Calculated properties

- YRhPdIn in F-43m: HSE06 formation energy -0.9 eV per atom
- Ga₃AlN₃As in Pm: PBEsol formation energy -0.4 eV per atom
- BaCaIn2Al2Te8 in P422: r²SCAN formation energy -1.0 eV per atom
- ordered HgS₀.₈Te₀.₂ in R3m: PBEsol+D3(BJ) formation energy -0.3 eV per atom
- AcLaTl₂S₄ in P2/m: PBEsol formation energy -1.5 eV per atom
- CaLaS₂ in P4/mmm: TM formation energy -2.2 eV per atom
- Ni₂C in P-62m: N12 formation energy 0.3 eV per atom
- InAsS₃ in C2/m: PET-OMAD-S+D3(BJ) (machine-learned potential) formation energy -0.4 eV per atom
- MgZr₂Al in P4/mmm: SevenNet-l3i5 (machine-learned potential) formation energy -0.2 eV per atom
- LaCo₂GeP in I4mm: r2SCAN+rVV10 formation energy -0.8 eV per atom
- Si4CGe3 in P-4m2: MS2 (remark: doubtful: it includes the strain energy of another functional's geometry) formation energy 0.3 eV per atom
- ordered TiSi₀.₅Ge₀.₅ in P2/m: HSE06 formation energy -0.5 eV per atom
- Cd₄Pb₂Se₃STe₂ in C2: optPBE-vdW formation energy -0.5 eV per atom
- AlAu₃ in Pm-3m: rMS-RPBEl formation energy -0.3 eV per atom
- InGaSTe in P-3m1: r2SCAN+D3(BJ) formation energy -0.5 eV per atom
- Cu₄Si₂Te₅S in Cm: HSE06 formation energy -0.2 eV per atom